## α-cristobalite SiO2(101) surface with 4.9 single silanol groups per nm², O atom (in C4H10O2Sb; bonded to C and Sb) of the adsorbed product of the step O-H* + Sb(OEt)3 → O-Sb(OEt)2* + EtOH, adsorbate coverage of 0.61 per nm²
r2SCAN ΔSCF on r2SCAN+rVV10 geometries results
remark: its lab check passed, but had no case like this; the product may have lower forms; less sure, as electrons probably drifted into a level that the hole pulls down
core-level O 1s binding energy (from the vacuum level of the adsorbate-free surface, calibrated to one measured line): 536.82 eV
core-level O 1s binding-energy shift (relative to the substrate's own line): -1.15 eV
final-state (screening) part of the O 1s shift (relative to the substrate's own line): -0.62 eV

## monoclinic ZrO2(-111) hydroxylated to 4.5 bridged OH groups/nm², surface O atom (bonded to 3 Zr, and to Zr of the adsorbate; 1.0 Å below the adsorbate-free surface's top heavy atom) beside the adsorbed product of the step O-Zr(C5H5)(NMe2)2* → O-ZrH(C5H5)(NMe2)* + MeN=CH2 (earlier: ZrCp(NMe2)3 binds at O-H and loses NMe2 as HNMe2), adsorbate coverage of 0.75 per nm²
r2SCAN ΔSCF on r2SCAN+rVV10 geometries results
remark: its lab check passed, but had no case like this; the product may have lower forms
core-level O 1s binding energy (from the vacuum level of the adsorbate-free surface, calibrated to one measured line): 534.64 eV
core-level O 1s binding-energy shift (relative to the substrate's own line): -0.02 eV
initial-state part of the O 1s shift (relative to the substrate's own line): 0.04 eV
final-state (screening) part of the O 1s shift (relative to the substrate's own line): -0.06 eV